First-principles data

When a random mixed crystal of AgInSeS (I-42d) is calculated with r2SCAN+rVV10, the mixing enthalpy ΔH_mix is 2.5 meV/atom, the regular solution parameter Ω is 0.020 eV per shared site, the density is 5.37 g/cm³ and the relative volume of mixing ΔV_mix/V_Vegard is -0.3 %. When the (241) surface of Ca3MgTe4 (Cmmm) (terminated by Ca2Te2 (out of Ca3MgTe4) over Ca3MgTe4, from the bulk band edges) is calculated with HSE, the EA is 2.5 eV.